Calculated properties

formula	symmetry	case	method	result
Al₂CTe	-	(112̄0)-oriented slab, ~7 Å thick, indexed on the ordered crystal's axes	DFT (LDA)	ionization potential 4.8 eV
YScIn2Al8N12	Cm	-	DFT-PBE	hole mass (harmonic mean over directions) 1.512 m_e; energy of mixing from ScInAl4N6 and YInAl4N6 in the Cm structure 3.992 meV/atom